DFT results

Task: estimate the DFT-PBEsol result for Sn2In2Ag (space group I4/mmm, tetragonal) (ε_[110] = +2%, uniaxial).
Answer: a-axis lattice constant 3.264 Å, lattice constant c 22.63 Å, ρ 7.924 g/cm³, average nearest-neighbor distance 3.109 Å, shortest In–neighbor distance in the first coordination shell 3.264 Å and longest In–neighbour distance in the first coordination sphere 3.407 Å

Q: What does DFT-PBE give for MoN (space group P63/mmc) (at 8 GPa)?
A: The relative change in volume ΔV/V_0 is -2.161 %.

Q: What does DFT-PBEsol give for InCuLa2 (space group P4/mmm, tetragonal)?
A: The DOS near E_F (about ±0.2 eV) is 1.156 states/eV per atom and the average Fermi velocity is 2.572 10⁵ m/s.

Q: What does GFN1-xTB (tight binding) give for Ga4P3As (space group P-4m2) (-2.4% biaxial strain in the (001) plane)?
A: The E_strained − E_unstrained is 8.826 meV per atom and the average in-plane stress (σ_xx + σ_yy)/2 (tensile > 0) is -2.658 GPa.